{"compound": "Ag2HgPbS2Te2", "space_group": "Aem2", "method": "r2SCAN", "density [g/cm³]": 6.568, "mean distance to the nearest neighbour [Å]": 2.606, "lattice constant a [Å]": 8.705, "lattice constant b [Å]": 8.901, "lattice constant c [Å]": 12.31, "mean distance from the Pb site to its 4 nearest neighbours [Å]": 2.747}
{"compound": "K2MnO8SrV2", "space_group": "P-3m1, No. 164", "method": "PBEsol", "largest spin moment on one atom [μB]": 3.964}
{"compound": "Ga2O11Si4", "space_group": "P-1, No. 2", "method": "MACE-MPA-0+D3(BJ) (machine-learned potential)", "bulk modulus [GPa]": 69}
{"compound": "W-Al-Cu compound WAlCu", "space_group": "I4mm, No. 107", "method": "r2SCAN+rVV10", "volume [Å³ per atom]": 13.8}
{"compound": "MgCuSe2 (magnesium copper selenide)", "space_group": "P-6m2, No. 187", "method": "r2SCAN", "volume [Å³ per atom]": 22.2}
{"compound": "CuZn2AlTe4 (copper zinc aluminum telluride)", "space_group": "Ama2, No. 40", "method": "SevenNet-0 (machine-learned potential)", "shear modulus (Hill average) [GPa]": 16.27, "Young's modulus (Hill average) [GPa]": 43.76, "highest zone-centre vibration of the computed cell [cm⁻¹]": 296.0, "energy relative to the I-42m order [meV/atom]": 11.45, "Poisson's ratio (Hill average)": 0.345, "longitudinal speed of sound in a polycrystal [km/s]": 3.607}
{"compound": "Fe2Pt6CuAg", "space_group": "Cm", "method": "r2SCAN", "volume [Å³ per atom]": 14.7}
{"compound": "discandium carbide (Sc2C)", "space_group": "P-3m1, No. 164", "method": "HSE06", "theoretical band gap [eV]": 0.00}
{"compound": "RbReO4", "space_group": "I41/a", "system": "+2% biaxial strain in the (100) plane", "method": "r2SCAN", "volume [Å³ per atom]": 19.1}
{"compound": "LiZrCoSi (lithium zirconium cobalt silicide)", "space_group": "F-43m, No. 216", "method": "r2SCAN", "remark": "without LO-TO splitting", "highest zone-center phonon [cm⁻¹]": 484}
{"compound": "Ir-Pt-Cu compound Ir2PtCu", "space_group": "P4/mmm, No. 123", "method": "HSE06", "formation energy [eV per atom]": 0.22}
{"compound": "Na2CdZnF6 (sodium cadmium zinc fluoride)", "space_group": "Fm-3m, No. 225", "method": "PBEsol", "theoretical smallest direct gap [eV]": 2.621}
{"compound": "Cu5Zn4In", "space_group": "P4/mmm", "method": "LDA", "remark": "doubtful: it includes the strain energy of another functional's geometry", "formation energy [eV per atom]": -0.09}
{"compound": "C6CrMo2NbW2", "space_group": "Cm, No. 8", "system": "-1.2% biaxial strain parallel to (001)", "method": "LAK", "density of states within about 0.4 eV of the Fermi level [states/eV per atom]": 0.324}
{"compound": "Na2AlH5 (sodium aluminum hydride)", "space_group": "P4/mmm, No. 123", "method": "r2SCAN", "electron effective mass [electron masses]": 0.45}
{"compound": "AsGa4N2P", "space_group": "Pmm2, No. 25", "method": "r2SCAN+D3(BJ)", "remark": "doubtful: two programs disagree under rev-vdW-DF2", "lattice constant b [Å]": 7.313}